{"formula": "WNbS2Se2", "case": "neutral tungsten-site vacancy (V_W) in a sheet, 36-atom cell, from the pure elements", "xc": "DFT (PBEsol)", "energy of formation [eV]": 5.1}
{"formula": "Al7AsSb6", "sg": "#160", "case": "neutral aluminum-site vacancy (V_Al) (site 2 of 7), 42-atom cell, from the pure elements", "xc": "DFT-LDA", "remark": "doubtful: it includes the strain energy of another functional's geometry", "energy of formation [eV]": 3.5}
{"formula": "GeSi11", "sg": "#8", "case": "neutral silicon-site vacancy (V_Si) (site 9 of 11), 36-atom cell, Ge-rich", "xc": "LAK", "remark": "doubtful: it includes the strain energy of another functional's geometry", "energy of formation [eV]": 3.8}
{"formula": "Ni9Pt2Mn", "sg": "#10", "case": "neutral nickel-site vacancy (V_Ni) (site 1 of 4), 24-atom cell, from the pure elements", "xc": "DFT (PBEsol)", "energy of formation [eV]": 1.6}
{"formula": "MoWTaSi6", "sg": "#8", "case": "neutral hydrogen interstitial (H_i), 27-atom cell, from the pure elements", "xc": "PET-MAD-S 1.6 (machine-learned potential)", "energy of formation [eV]": 0.8}
{"formula": "Hf2TiCN2", "sg": "P3m1", "case": "neutral Hf vacancy (next to 3 C and 3 N), 24-atom cell, from the pure elements", "xc": "DFT (PBE)", "energy of formation [eV]": 4.4}
{"formula": "Ir2RuTiO8", "sg": "#35", "case": "neutral nitrogen interstitial (N_i), 24-atom cell, from the pure elements", "xc": "DFT (PBE)", "energy of formation [eV]": 3.9}
{"formula": "bixbyite In2O3", "sg": "Ia-3", "case": "neutral In vacancy (site 1 of 2), 40-atom cell, In-rich", "xc": "SevenNet-0 (machine-learned potential)", "energy of formation [eV]": 7.8}